DFT results

At the SCAN+rVV10 level, Ag₅BiTe₆ (#12) (remark: doubtful: it includes the strain energy of another functional's geometry) shows an E_form of -0.02 eV/atom.
At the rMS-RPBEl level, Cs₄BaSrCd₂As₄ (#121) shows an E_form of -0.59 eV/atom.
According to HSE06, WCrB (#62) (remark: doubtful: it includes the strain energy of another functional's geometry) has an E_form of -0.05 eV/atom.
At the PBEsol level, Ba₂N (#166) shows an E_form of -0.53 eV/atom.
At the HSE06 level, MnBe₅Te₆ (#8) shows an E_form of -0.50 eV/atom.
According to r2SCAN, Sc4Mn4Pb3Si (I4mm) has an E_form of -0.38 eV/atom.
At the PET-OMat-S (machine-learned potential) level, SrNiGe3 (I4mm) shows an E_form of -0.46 eV/atom.
According to SOGGA, Sc₅Ru₄Au (#123) (remark: doubtful: it includes the strain energy of another functional's geometry) has an E_form of -0.56 eV/atom.
According to optB88-vdW, Au₃InSb₂ (#63) (remark: doubtful: it includes the strain energy of another functional's geometry) has an E_form of 0.01 eV/atom.
According to BEEF-vdW, CuSn₂ (#225) (remark: doubtful: it includes the strain energy of another functional's geometry) has an E_form of 0.07 eV/atom.
According to r2SCAN, Cs₂BaCdHgS₄ (#8) has an E_form of -1.28 eV/atom.
At the PBEsol level, AlIn₂GaPAs₃ (#8) shows an E_form of -0.27 eV/atom.
At the PBEsol level, LiSr₄B₃N₆ (#229) shows an E_form of -1.17 eV/atom.
According to HSE06, Ni₂PdSn₄ (#1) (remark: doubtful: it includes the strain energy of another functional's geometry) has an E_form of -0.35 eV/atom.
According to HSE06, Sc₈BiSbSe₆ (#65) (remark: doubtful: it includes the strain energy of another functional's geometry) has an E_form of -1.52 eV/atom.
According to PET-OMat-S (machine-learned potential), GeSi₅ (#11) has an E_form of 0.01 eV/atom.
According to MACE-MPA-0 (machine-learned potential), rhombohedral BaBiO₃ has an E_form of -1.98 eV/atom.
At the LDA level, Ba4IrRh3Sb4F4 (I-42m) (remark: doubtful: it includes the strain energy of another functional's geometry) shows an E_form of -1.97 eV/atom.
According to PET-MAD-S 1.6 (machine-learned potential), Ti₂MoPd (#225) has an E_form of -0.42 eV/atom.
According to PBEsol, Fe4Ni (R-3m) (remark: doubtful) has an E_form of 0.05 eV/atom.
At the PBEsol level, K₃Ag₃As₂ (#166) shows an E_form of -0.33 eV/atom.
At the HSE06 level, Zn₄SSeTe₂ (#121) (remark: doubtful: it includes the strain energy of another functional's geometry) shows an E_form of -0.71 eV/atom.
According to PET-OMat-S (machine-learned potential), Ca₂Au₂PSb (#156) has an E_form of -0.80 eV/atom.
According to rVV10, AlPSiS (#156) has an E_form of -0.59 eV/atom.
According to BLYP, Zr₃CP (#63) (remark: doubtful: it includes the strain energy of another functional's geometry) has an E_form of -1.08 eV/atom.
According to SevenNet-0 (machine-learned potential), SnHgS₂ (#2) (remark: doubtful) has an E_form of -0.25 eV/atom.
According to r2SCAN, Y₅AgSe₂S₂ (#12) has an E_form of -1.77 eV/atom.
At the r2SCAN level, Fe₂Pd₄Se₃S (#8) (remark: doubtful: it includes the strain energy of another functional's geometry) shows an E_form of -0.20 eV/atom.
At the SevenNet-0 (machine-learned potential) level, Cr₂Fe (#69) shows an E_form of -0.03 eV/atom.
According to PBEsol, Ba₄Zn₆TlGaSn₈ (#121) has an E_form of -0.43 eV/atom.
At the HSE06 level, Ir₆Rh₆Ti₃Al (#42) shows an E_form of -0.76 eV/atom.
According to LDA, BeZnTeS (#8) (remark: doubtful: it includes the strain energy of another functional's geometry) has an E_form of -0.62 eV/atom.